Computed values

| Compound | Symmetry | Case | Method | Result | lab value |
|---|---|---|---|---|---|
| IrCu3 | #65 | under 4 GPa | r2SCAN meta-GGA | average DOS within approximately ±0.2 eV of the Fermi level 0.524 states/eV per atom; average vF 5.432 10⁵ m/s | - |
| GeSi2O6 | #21 | +1% isotropic strain within the (100) plane | DFT (PBEsol) | atomic volume 15.0 Å^3/atom | - |
| Nb (niobium metal) | #229 | - | revPBE | N(EF) 1.550 states/eV per atom; average vF 5.683 10⁵ m/s | - |
| cinnabar-type cadmium telluride | #152 | - | MACE-MPA-0 (machine-learned potential) | Voigt–Reuss–Hill shear modulus 16.97 GPa; Hill-averaged Young's modulus 44.86 GPa; relative energy vs. the wurtzite polymorph 105.7 meV per atom; Poisson's ratio (Voigt–Reuss–Hill average) 0.322; vL (polycrystal) 3.230 km s⁻¹; polycrystalline shear wave velocity 1.655 km s⁻¹ | CdTe (F-43m): shear modulus = 13.9 GPa (polycrystal), Young's modulus = 38.1 GPa (literature aggregate value); CdTe (zincblende, F-43m): Poisson's ratio = 0.41, longitudinal speed of sound = 3.4 km/s (300 K), transverse speed of sound = 1.7 km/s (300 K) |